Calculated properties

Task: estimate the DD-PBE0 on HSE06 geometries result for Tc on Ga's site in beta-Ga2O3 [C2/m] (charge +1, spin 3/2, on the Ga site with 6 O at a mean 2.00 Å, about Cs symmetry, nucleus: Tc with 6 O at 1.97 to 2.05 Å, part of the defect and with the most spin) (remark: not checked against measurements).
Answer: ⁹⁹Tc nuclear quadrupole coupling constant (NQCC), eQV_zz/h -13.2 MHz

Task: estimate the DD-PBE0 on HSE06 geometries result for Tc substituting for Ti (Tc_Ti) in tetragonal SrTiO₃ [No. 140] (charge +2, spin 1/2, about C1 symmetry, nucleus: Tc with 6 O at 1.82 to 1.98 Å, part of the defect and with the most spin) (remark: not checked against measurements; some of the distortion may be the host's own).
Answer: ⁹⁹Tc nuclear quadrupole coupling constant (NQCC), eQV_zz/h -9.09 MHz